First-principles data

reaction Al(CH3CH(CH2)CH3)Cl* → AlCl* + CH3CH(CH2)CH3* on Al/Cu-terminated θ-CuAl2(101) | harmonic transition-state theory on r²SCAN+rVV10//rev-vdW-DF2 (remark: the same calculation in rev-vdW-DF2 missed its lab check on barriers) | log10 of the forward rate constant in s⁻¹ (200 °C) 6.9 | log10 of the forward rate constant in s⁻¹ (300 °C) 7.9 | log10 of the forward rate constant in s⁻¹ (400 °C) 8.5 | log10 of the backward rate constant in s⁻¹ (300 °C, per site at unit coverages) 7.2
polar orthorhombic HfO2 (Pca21), W_Hf center, total spin moment of 2 μB in the 0 charge state and 3 μB in the -1 charge state | DD-r²SCAN (remark: such values missed their lab check) | relaxation energy (charge 0, from the geometry of charge -1) 1.47 eV | Huang Rhys factor (charge 0, from the geometry of charge -1) 46 | effective phonon energy (charge 0, along the 0/-1 configuration coordinate) 28 meV | relaxation energy (charge -1, from the geometry of charge 0) 1.43 eV | Huang Rhys factor (charge -1, from the geometry of charge 0) 54 | effective phonon energy (charge -1, along the 0/-1 configuration coordinate) 23 meV
wurtzite AlN (P63mc), Ir on Al's site, charge -2, spin 1, about C3v symmetry, nucleus: Al with 4 N at 1.83 to 1.93 Å, 3.09 Å from the atom with the most spin, mean of 6 alike | DD-PBE0 on HSE06 geometries (remark: the isotropic part lacks core polarization) | isotropic ²⁷Al hyperfine coupling a -2.57 MHz | axial ²⁷Al hyperfine coupling b (A∥ = a + 2b) 0.66 MHz
the reaction Al(N(CH3)2)2(acac)* → Al(N(CH3)2)2* + acac* on Al-terminated NiAl(100), acac: acetylacetonate | optB88-vdW//rev-vdW-DF2 (remark: the same calculation in rev-vdW-DF2 missed its lab check; DFT didn't follow the whole path) | activation barrier from the adsorbed reactant 1.09 eV | energy of the transition state relative to the gas-phase reactant -3.18 eV
amorphous SiO2 of ordinary density, built by bond switching, one Cl2 molecule, at one cell's bottleneck, in a ring of 7 Si and 7 O atoms, centred 2.54 Å from the nearest atom of the undisturbed glass, closest contact Cl to O 2.61 Å, at the transition state | r²SCAN+rVV10 (remark: the glass is a bond-switching model) | harmonic wavenumber of the guest with the glass held still (highest mode) 560 cm-1 | harmonic wavenumber of the guest with the glass held still (2nd highest mode) 230 cm-1 | harmonic wavenumber of the guest with the glass held still (3rd highest mode) 200 cm-1 | harmonic wavenumber of the guest with the glass held still (4th highest mode) 170 cm-1 | harmonic wavenumber of the guest with the glass held still (5th highest mode) 120 cm-1
amorphous ternary oxide containing gallium and zinc in a mole ratio of 2 to 1, O atom (bonded to 2 Ga and 2 Zn; 3.07 Å from the defect) at an O vacancy (charge +2; the missing O was bonded to 2 Ga and 2 Zn; nearest metals Ga at 2.2 Å, Zn at 2.4 Å, Ga at 2.4 Å, Zn at 2.7 Å and Zn at 2.8 Å) | HSE06 on r²SCAN geometries (remark: such values missed their lab check; a learned potential made the glass) | quadrupole coupling C_Q of ¹⁷O -1.88 MHz
CuCl2(001) slab, reaction Cu* + 2 Cl* + Hacnac(g) → Cu vacancy + CuCl(acnac)(g) + HCl(g) (acnac = 4-iminopent-2-en-2-olate) at a top Cu atom (originally bonded to 4 Cl), simulation cell with a 1.67 nm² cross-section parallel to the surface | HSE06-D3(BJ)//r²SCAN+rVV10 (remark: r2SCAN+rVV10 missed its lab check on which materials etch; a lower magnetic state may exist; its electronic state is in doubt) | overall reaction energy per atom removed 3.16 eV
reaction SiHCl3* → SiHCl2* + Cl* on Si-terminated IrSi(011) (axes b < a < c) precovered with 2.5 CH2CHCH2 per nm², 1.57 nm² of surface per periodic cell | r²SCAN+rVV10//rev-vdW-DF2 (remark: the same calculation in rev-vdW-DF2 missed its lab check on clean surfaces' barriers; the barrier may be too high, as the path starts above the reactants' lowest state; the layer rearranges into a higher form than its reference, and a lower one may exist; the clean surface's value is doubtful; the saddle is mainly another motion than the bond's breaking; further bonds break past the saddle) | energy of the transition state less that on the clean surface, both relative to the gas 0.91 eV
Ge-H cleavage, Ge(SiH3)3-H cluster for SiGe, OH⁻ with N(CH3)4⁺, aqueous, 3 additional explicit water molecules, 1 M preassociated etchant, direct pathway without adduct formation | LC-ωPBE-D3(BJ)/SMD//B3LYP-D4 (remark: this method missed its lab check; in ωB97M-V/SMD it lies below a neighboring minimum, so is no barrier from that side) | Gibbs energy of the second transition state relative to the separated reactants (H transfer, 25 °C) 117.7 kJ/mol
Re_6 cluster adsorbed on Ti(0001), best structure from the search, no reaction with the substrate | PBEsol (remark: the same calculation in r2SCAN+rVV10 missed its lab check; a larger cell may hold a lower, longer shape; the program warned about an electronic state; the slab's magnetism may be an artefact) | energy per atom relative to the bulk metal 0.90 eV | binding energy per atom against free atoms (positive if bound) 7.89 eV | energy to split into adsorbed clusters of 4 and 2 atoms 1.02 eV | energy to split into adsorbed clusters of 3 and 3 atoms 1.14 eV
c-In2O3, (Si_In–Zn_In) defect complex, charge +1, spin 1/2, on the In site with 6 O at a mean 2.19 Å and the In site with 6 O at a mean 2.19 Å, about C1 symmetry, nucleus: O with 1 Si at 1.65 Å and 1 In at 2.33 Å, 2.23 Å from the atom with the most spin | HSE06 (remark: a lower, rearranged state exists) | net p spin on the atom (in its PAW sphere) 0.357 electrons
bilayer of MoSiGeN4 (N-Si-N-Mo-N-Ge-N from the bottom) on WSi2N4 in AbBcBbA BcCaCcB stacking, stacking sequence read from the bottom up, capital letters denote anions, lattice-matched by strain | r²SCAN+rVV10 (remark: not checked against measurements) | valence band maximum relative to the vacuum above (at Γ) -5.564 eV | share of the valence band maximum on layer 1 from the bottom 98 % | share of the valence band maximum on layer 2 from the bottom 2 % | conduction band minimum relative to the vacuum above (at K) -4.267 eV | share of the conduction band minimum on layer 1 from the bottom 0.00 % | share of the conduction band minimum on layer 2 from the bottom 100 %
O-adsorbed Ir(111) (θ = 5.2 O/nm², initially adsorbate-free surface), simulation cell with a 0.76 nm² cross-section parallel to the surface | rev-vdW-DF2//r²SCAN+rVV10 (remark: r2SCAN+rVV10 missed its lab check on level shifts) | work function 6.08 eV | change in work function from the unmodified surface 0.31 eV
LaAlO3 in the amorphous state, reaction Al-O + H2S → Al-SH + H-O of one molecule with one Al-O bond, at one 1.8 Å bond picked for a low transition state and for a low product, with the attacked Al bonded to 4 O, and the leaving O to 1 Al and 2 La at angles of 105° and 107° to the bond, before the molecule comes | r²SCAN+rVV10 (remark: a learned potential made the glass) | Bader charge of the attacked Al 2.48 e | Bader charge of the leaving O -1.50 e
rutile (TiO2), Ni_Ti center, charge -2, spin 1, about D2h symmetry, nucleus: Ni with 6 O at 2.04 to 2.05 Å, part of the defect and with the most spin | DD-PBE0 on HSE06 geometries (remark: transition-metal guests' couplings missed their lab check; much of the isotropic part may be the PAW potential's error; the orbital term is left out, and may be large) | isotropic ⁶¹Ni hyperfine coupling a 66.2 MHz
slab model of the orthorhombic Pca21 Hf0.5Zr0.5O2 (001) surface (free-standing, 6 cation layers), slab with 1 H2O taken up per side in a 26 Å² cell, c as the polar axis, Hf planes alternating with Zr planes, positive/negative faces defined as cut | r²SCAN+rVV10 (remark: not checked against measurements; the film left that phase as it relaxed, and what it became depends on the search) | change from the bulk in the spacing between cation layers 1 and 2 (counted from the polarization's positive face) 3.7 % | change from the bulk in the spacing between cation layers 2 and 3 (counted from the polarization's positive face) 4.2 % | change from the bulk in the spacing between cation layers 4 and 5 (counted from the polarization's positive face) 4.2 % | change from the bulk in the spacing between cation layers 5 and 6 (counted from the polarization's positive face) 2.8 %
transition state of the gas-phase ligand exchange Mo(CH2CHCH2)Cp(CO)2 + GeH4 → MoHCp(CO)2 + GeH3CH2CHCH2, spin multiplicity 1, reaction step 2/2 | ωB97X-D3(BJ) | Ge-C distance (bond that the reaction forms) 2.15 Å | Ge-C Mayer bond order (bond that the reaction forms) 0.65
the reaction Rh(CH2CHCH2)3* + O* → Rh(CH2CHCH2)2(CH2CHCH)* + OH* on Rh(211) precovered with 7.9 O per nm², 1.78 nm² cell | optB88-vdW//rev-vdW-DF2 (remark: the same calculation in rev-vdW-DF2 missed its lab check on clean surfaces' barriers; the barrier may be far too high, as the path may not begin at the reactant's lowest pose; the layer rearranges into a higher form than its reference, and a lower one may exist; it binds differently on the clean surface; the clean surface's cell may differ in width) | energy of the transition state less that on the clean surface, both relative to the gas 3.29 eV
amorphous ternary oxide containing indium and gallium in a mole ratio of 1 to 1, O atom (bonded to 2 In and 2 Ga; 3.29 Å from the defect) at an O vacancy with one H 3.2 Å away (charge -1; as H on metal; the missing O was bonded to 3 In and 1 Ga; the metals nearest to the vacant site are Ga at 1.7 Å, In at 1.8 Å, In at 2.5 Å, Ga at 3.6 Å and Ga at 3.7 Å) | HSE06 on r²SCAN geometries (remark: such values missed their lab check; a learned potential made the glass; metals trap two of the electrons, and in HSE06 such forms are almost never as stable as charge +1) | quadrupole coupling C_Q of ¹⁷O 2.56 MHz
bare amorphous Al2O3, one impact of a neutral 15 eV Ar atom, incident along the normal, aimed at a point 0.1 Å from the highest Al atom, on a line that passes 0.10 Å from Al 0.5 Å below the top and 1.69 Å from O at the top, slab at 0 K, at the moment of the greatest force on the projectile | r2SCAN (remark: not checked against measurements; one trajectory, not a mean; a learned potential made the glass) | potential energy (relative to the slab at rest and the projectile far away) 8.42 eV
(01-12) GaF3 at the fivefold site, reaction Ga(NH2)* + F* + NH3(g) → Ga(NH2)2* + HF(g) at a top Ga atom (originally bonded to 5 F), simulation cell with a 2.01 nm² cross-section parallel to the surface | ωB97M-V//r²SCAN+rVV10 (remark: not checked against measurements; a state may be metastable) | reaction energy of the ligand's uptake 0.14 eV
[Ru(C2H4NO2)3] dissolved in water, octahedral, doublet, ligand bound by 3 amine N and 3 carboxyl O; ligand, in any protonation state: glycinate | ωB97M-V/SMD//B3LYP-D4 with no outer waters | HOMO energy -8.928 eV | LUMO energy (may be a diffuse state) -0.671 eV | continuum solvation energy -229.9 kJ/mol | dipole moment 13.33 D
bare Nb(110) substrate, ordered monolayer of the thiol C8H18S (R-SH → RS* + ½ H2, R = octyl) | BEEF-vdW on rev-vdW-DF2 geometries (remark: this kind of calculation missed its lab check) | packing density with the lowest energy per molecule (out of 3.72, 4.34 and 5.21) 3.72 molecules/nm²
otherwise clean GaAs(001) with the β2(2×4) reconstruction, reaction Al(CH3)2* → AlCH3* + CH3* (decomposition of an adsorbed fragment; the group's CH3 moves to a surface Ga atom that is two bonds from its site, and its Al atom bonds to a surface As atom that is bonded to its site) at a threefold atom at the trench's edge and the dimer atom that it bears (Ga-CH3 and As-Al(CH3)2), cell cross-section 2.55 nm² parallel to the surface | HSE06-D3(BJ)//r²SCAN+rVV10 (remark: r2SCAN+rVV10 missed its lab check on barriers; the surface rearranged as it relaxed) | activation barrier 1.12 eV | reverse barrier 0.57 eV
antipolar Pbca ZrO2 (201) slab in vacuum (12 cation layers), indices based on a 10.1 × 5.3 × 5.1 Å unit cell, bare surfaces | r²SCAN+rVV10 (remark: not checked against measurements) | mean cation Bader charge in cation layer 1 (counted from the surface, mean of both faces) 2.60 e | mean cation Bader charge in cation layer 2 (counted from the surface, mean of both faces) 2.66 e | mean cation Bader charge in cation layer 3 (counted from the surface, mean of both faces) 2.67 e | mean cation Bader charge in cation layer 4 (counted from the surface, mean of both faces) 2.68 e | mean cation Bader charge in cation layer 5 (counted from the surface, mean of both faces) 2.68 e | mean cation Bader charge in cation layer 6 (counted from the surface, mean of both faces) 2.68 e
gas-phase dissociation Co(NH2)(iPr-amd)⁺ → Co(iPr-amd) + NH2⁺, iPr-amd: N,N'-diisopropylacetamidinato | ωB97M-V//ωB97X-D3(BJ) (remark: not checked against measurements; a ground state's spin is unsure) | dissociation energy at 0 K 7.59 eV
perovskite BaTiO3 with 1 La for Ba and 1 K for Ba in 8 formula units, lowest arrangement found, stress-free, space group Cm | r²SCAN+rVV10 (remark: not checked against measurements) | mean bond length of Ti 1.956 Å | shortest bond of Ti 1.855 Å | effective coordination number of Ti 5.4 | largest displacement of Ti from its ideal site 0.18 Å | largest displacement of O from its ideal site 0.11 Å
CH3CH2I* → C2H5* + I* step on the (0001) facet of Ru precovered with 1.3 DMPD per nm², 1.59 nm² cell, dmpd: 2,4-dimethylpentadienyl | r²SCAN+rVV10//rev-vdW-DF2 (remark: the same calculation in rev-vdW-DF2 missed its lab check on clean surfaces' barriers; further bonds break past the saddle) | activation barrier from the adsorbed reactant 0.22 eV | reverse activation barrier from the separately adsorbed products 1.96 eV
TiSi2 (Cmcm), Cl_i diffusion, pathway passes through substitutional Cl on the Si site, with the Si atom kicked out | RPBE on rescaled r²SCAN geometries (remark: not checked against measurements; one hop wasn't confirmed by a DFT saddle, so a barrier may be higher; reaching this path from the most stable site may cost more) | migration barrier for diffusion in three dimensions (without zero-point energy) 1.32 eV | migration barrier for diffusion in three dimensions (with zero-point energy from r2SCAN) 1.29 eV
m-ZrO2 (111) slab in vacuum (P21/c, 6 cation layers), bare, 1 La_Zr + 1 H_i per 49 Å² cell, dopants in the second cation layer | LDA on r²SCAN+rVV10 geometries (remark: not checked against measurements) | solution energy (taking up hexagonal La2O3 and H2O and giving off monoclinic ZrO2) -0.339 eV per La | change on doping in the vacuum-level step (face near the dopants minus far face) 0.02 eV
Si(100)-(2×1), with one NH2 and one H on each dimer, and every NH2 on the same side of the row, band of the Si-N stretch of NH2 bonded to Hf and Si (one mode per cell) at the reacting site after the step N-H* + Hf(NEtMe)4 → N-Hf(NEtMe)3* + HNEtMe, 1.2 nm² cell | r²SCAN+rVV10 (remark: the product may have lower forms) | mean length of the stretching bonds 1.797 Å | Cartesian force constant between the bond's two atoms (along the bond) 14.3 eV/Å²
amorphous Ga2O3, Ga atom (bonded to 4 O at 1.83 to 1.91 Å) (the higher in coupling of 2 such), defect-free, quenched sample 6 | HSE06 on r²SCAN geometries (remark: such values missed their lab check; a learned potential made the glass) | quadrupole coupling C_Q of ⁷¹Ga 28.4 MHz